Within r²SCAN, V₂Ru in P3̄m1 is found to have a lattice constant a of 4.210 Å, a lattice constant c of 5.155 Å, a density of 8.517 g/cm³ and a mean distance to the nearest neighbour of 2.556 Å.